First-principles data

According to B2GP-PLYP-D3(BJ)//ωB97X-D3(BJ), the gas-phase dissociative electron attachment e⁻ + Co(EtCp)H → CoH + EtCp⁻ (remark: not checked against measurements; spin-contaminated; an electronic state is unsure) has a thermodynamic threshold (T = 0 K) of 1.96 eV.

At the PBE0-D3(BJ)//ωB97X-D3(BJ) level, the gas-phase dissociative ionization e⁻ + PH2(vinyl) → PH2⁺ + C2H3 + 2 e⁻ (remark: not checked against measurements) shows a thermodynamic threshold (T = 0 K) of 13.36 eV.

At the r²SCAN-D4//ωB97X-D3(BJ) level, the gas-phase dissociative ionization e⁻ + ScH(vinyl)2 → ScH(vinyl)⁺ + C2H3 + 2 e⁻ (remark: not checked against measurements) shows a thermodynamic threshold (T = 0 K) of 9.41 eV.

At the r²SCAN-D4//ωB97X-D3(BJ) level, the gas-phase dissociative electron attachment e⁻ + SiH2(NHMe2) → SiH(NHMe2) + H⁻ (remark: not checked against measurements) shows a thermodynamic threshold (T = 0 K) of 2.51 eV.